Computed values

[HSE06] baddeleyite (ZrO2), platinum at the zirconium position (Pt(Zr)), charge -1, spin 1/2, about C1 symmetry, nucleus: O with 1 Pt at 2.15 Å and 3 Zr at 2.16 to 2.39 Å, 2.15 Å from the atom with the most spin (remark: this charge is never the stable one): principal ¹⁷O hyperfine value (smallest in size) = -8.17 MHz, principal ¹⁷O hyperfine value (middle in size) = -8.30 MHz, principal ¹⁷O hyperfine value (largest in size) = -14.6 MHz, core-polarization part of the isotropic ¹⁷O hyperfine coupling = 1.10 MHz
[HSE06] monoclinic HfO2 [P2_1/c, No. 14], zirconium–sulfur complex (Zr(Hf)–S(O)), charge +1, spin 1/2, on the O site with 3 Hf at a mean 2.08 Å, about C1 symmetry, nucleus: O with 3 Hf at 2.16 to 2.27 Å and 1 Zr at 2.23 Å, 2.82 Å from the atom with the most spin (remark: this charge is never the stable one): principal ¹⁷O hyperfine value (smallest in size) = -9.78 MHz, principal ¹⁷O hyperfine value (middle in size) = -9.83 MHz, principal ¹⁷O hyperfine value (largest in size) = -32.7 MHz, core-polarization part of the isotropic ¹⁷O hyperfine coupling = 6.22 MHz
[HSE06] α-Al2O3 [R-3c], C on O's site next to C on O's site, charge -1, spin 1/2, about C1 symmetry, nucleus: O with 4 Al at 1.87 to 1.93 Å, 2.81 Å from the atom with the most spin: principal ¹⁷O hyperfine value (smallest in size) = -8.69 MHz, principal ¹⁷O hyperfine value (middle in size) = -8.71 MHz, principal ¹⁷O hyperfine value (largest in size) = -16.3 MHz, core-polarization part of the isotropic ¹⁷O hyperfine coupling = 1.74 MHz
[HSE06] alpha-quartz SiO2 [P3_221, No. 154], sulfur–hafnium complex (S(O)–Hf(Si)), charge +3, spin 1/2, about C1 symmetry, nucleus: O with 2 Si at 1.62 to 1.63 Å, 2.78 Å from the atom with the most spin: principal ¹⁷O hyperfine value (smallest in size) = -12.6 MHz, principal ¹⁷O hyperfine value (middle in size) = -12.7 MHz, principal ¹⁷O hyperfine value (largest in size) = -30.0 MHz, core-polarization part of the isotropic ¹⁷O hyperfine coupling = 4.30 MHz
[HSE06] ZrHfO4 [Pc, No. 7], tungsten–gallium complex (W(Hf)–Ga(Hf)), polar orthorhombic phase, Hf and Zr in alternate (001) planes, charge -2, spin 3/2, about C1 symmetry, nucleus: O with 2 Zr at 2.11 to 2.23 Å, 1 W at 2.19 Å and 1 Hf at 2.26 Å, 2.19 Å from the atom with the most spin: principal ¹⁷O hyperfine value (smallest in size) = -0.45 MHz, principal ¹⁷O hyperfine value (middle in size) = -4.77 MHz, principal ¹⁷O hyperfine value (largest in size) = -5.77 MHz, core-polarization part of the isotropic ¹⁷O hyperfine coupling = 1.24 MHz
[HSE06] MgO [Fm-3m, No. 225], scandium–fluorine complex (Sc(Mg)–F(O)), charge 0, spin 1, about Cs symmetry, nucleus: O with 6 Mg at 2.10 to 2.14 Å, 3.59 Å from the atom with the most spin, mean of 2 alike (remark: the ground state is unsure): principal ¹⁷O hyperfine value (smallest in size) = -17.3 MHz, principal ¹⁷O hyperfine value (middle in size) = -17.3 MHz, principal ¹⁷O hyperfine value (largest in size) = -20.3 MHz, core-polarization part of the isotropic ¹⁷O hyperfine coupling = 0.34 MHz